{"formula": "niobium dioxide (NbO2)", "case": "two-dimensional (2D) nanosheet", "xc": "SevenNet-l3i5 (machine-learned potential)", "remark": "without LO-TO splitting", "highest Γ-point phonon frequency [1/cm]": 685}
{"formula": "HfAu2", "sg": "I4/mmm", "case": "at 8 GPa", "xc": "GGA-PBEsol", "remark": "without LO-TO splitting", "highest Γ-point phonon frequency [1/cm]": 163}